Computed values

HgBr$_2$ in P$\bar{3}$m1, #164, nanosheet, 3 layers thick by HSE06+D3 -> mean distance to the nearest neighbour 2.826 Å, height between the outermost atoms 15.83 Å, mean spacing of the layers 6.346 Å
Cu2HgSnTe4 in I-42m, Zn substituting for Cu, 1 in 8 by r2SCAN+rVV10 -> calculated gap between filled and empty levels 0.000 eV
Cr$_2$SrAs$_2$ in I4/mmm, #139, neutral chromium-on-arsenic antisite, calculated in a cell of 25 atoms by PBEsol (remark: not the ground state; doubtful) -> density of states within about 0.4 eV of the Fermi level 0.912 states/eV per atom, spin polarisation near the Fermi level 7.61 %, net spin moment of the cell 13.55 μB, largest spin moment on one atom 2.206 μB
(10$\bar{1}$0) TaYN$_2$ surface in R$\bar{3}$m, #166, t$_{film}$ = 5.6 Å by BLYP -> work function 2.9 eV
AlB$_4$N$_4$P in Cm, #8 by PET-OMat-S (machine-learned potential) -> bulk modulus 258 GPa
In$_3$Ag in P$\bar{6}$m2, #187 by PET-MAD-S 1.6 (machine-learned potential) -> formation energy 0.0 eV per atom
Mo3Se3I in R-3 by optB88-vdW -> density of states within about 0.4 eV of the Fermi level 0.503 states/eV per atom
(11$\bar{2}$0) ZnCd$_2$S$_2$Te surface in P3m1, #156, t$_{film}$ = 10.4 Å by PET-OMAD-S+D3(BJ) (machine-learned potential) -> surface energy 0.4 J/m²